DFT results

LAK gives an O vacancy in a stack of amorphous SiO2 between TaN(001) electrodes with 4.0 more O per nm² (2.2 Å from the electrode's outer plane at interface 1, at a site bonded to 1 Si + 1 Ta, 8.0×10¹³ per cm²) (remark: one site in one model; in the electrode's N vacancy, the O ends in a void beside the site; not checked against measurements) an energy cost of moving oxygen from this site to an interstitial site deep in the electrode (negative when favourable) of 3.97 eV and an O scavenging energy with this site's O substituting at an already empty N site in the electrode (negative = energy gain) of 4.29 eV.